First-principles data

BaMg2AuIn [I4mm], 197Au Mössbauer spectrum by DFT-r2SCAN -> quadrupole splitting (Au) -1.08 mm/s, field gradient Vzz (Au) -10.2 ×10²¹ V/m², field gradient's asymmetry (Au) 0.00
intermetallic UAu$_{2}$ [#191], 197Au Mössbauer spectrum by DFT-r2SCAN -> quadrupole splitting (Au) 3.72 mm/s, field gradient Vzz (Au) 35.0 ×10²¹ V/m², field gradient's asymmetry (Au) 0.06